Task: estimate the r²SCAN+D3(BJ)-ATM result for Al<sub>4</sub>N<sub>3</sub>P (space group P-43m, cubic).
Answer: V/N 12.5 Å³ per atom

Q: What does r2SCAN give for Cs<sub>2</sub>Na<sub>3</sub>H<sub>5</sub> (space group C2/m, monoclinic)?
A: The length of lattice vector a is 13.33 Å, the cell parameter along the b axis is 3.956 Å, the length of lattice vector c is 9.397 Å, the D<sub>calc</sub> is 2.741 g/cm^3, the mean nearest-neighbour (NN) spacing is 2.481 Å and the β (conventional cell) is 123.8 deg.

Task: estimate the HSE06 result for AuPd<sub>2</sub>Zn (space group P4/mmm, tetragonal) (remark: doubtful: it relaxed to a cell whose proportions differ from the given one's by over 8%).
Answer: lowest optical-branch frequency at the BZ center (negative for an imaginary mode) 61.04 cm-1

Q: What does vdW-DF-C09 give for RhPt<sub>3</sub> (space group Pmmm, orthorhombic)?
A: The DOS within ~0.2 eV of E<sub>F</sub> is 1.842 states/eV per atom.

Task: estimate the LDA result for WHfNbO<sub>6</sub> (space group P1, triclinic).
Answer: theoretical band gap E<sub>g</sub> 0.00 eV

Task: estimate the PBEsol on HSE06 bands+SOC result for wurtzite ZnO (space group P6<sub>3</sub>mc, hexagonal).
Answer: electron mobility averaged over all directions at 300 K 355.1 cm² V⁻¹ s⁻¹, electron mobility (⊥ c, 300 K) 384.6 cm² V⁻¹ s⁻¹, electron mobility μ<sub>e</sub> in the c direction at 300 K 296.0 cm² V⁻¹ s⁻¹, mean mobility of electrons parallel to the strained plane at T = 300 K 340.3 cm² V⁻¹ s⁻¹ and cross-plane electron mobility (normal to the strained plane, 300 K) 384.6 cm² V⁻¹ s⁻¹
Experiment gives ZnO (P63mc) an electron mobility of 200 cm²/(V s) (zincite, lattice mobility), an electron mobility of 150 cm²/(V s) (hexagonal, single crystal, 9.3e+16 carriers per cm³, in the basal plane, Hall mobility, hydrothermal, n-type) and an electron mobility of 170 cm²/(V s) (wurtzite, single crystal, along c, 300 K, Hall mobility).

Q: What does PBEsol give for RbBC (space group P63/mmc)?
A: The second-order elastic constant C<sub>33</sub> is 245.9 GPa, the second-order elastic constant C<sub>44</sub> is 48.69 GPa, the ν<sub>VRH</sub> is 0.185, the polycrystalline longitudinal elastic wave velocity v<sub>l</sub> is 7.239 km s⁻¹, the transverse wave speed c<sub>T</sub> in a polycrystalline solid is 4.499 km s⁻¹ and the elastic-constant Debye temperature T<sub>D</sub> is 636.6 K.

Q: What does r2SCAN give for Be<sub>2</sub>TeSe (space group Cmmm, orthorhombic)?
A: The static dielectric constant is 7.8.